First-principles data

Crystal  Case  Functional  Remark  Smallest bonded O–Al distance [Å]  Maximum bond distance r_max(O–Al) [Å]  O–Hf bond length to the adsorbate [Å]
hydroxyl-covered (0001) face of alpha-Al2O3 bearing 15.3 bridged OH groups per square nanometre  surface O atom (bonded to 2 Al, and to Hf of the adsorbate; level with the adsorbate-free surface's top heavy atom; one of 2 alike) beside the adsorbed product of the step O-H* + O-Hf(NEtMe)3* → (O)2Hf(NEtMe)2* + HNEtMe (earlier: Hf(NEtMe)4 binds at O-H and loses NEtMe as HNEtMe), surface concentration Γ = 0.73 nm⁻²  r2SCAN+rVV10  the product may have lower forms  1.79  1.93  1.92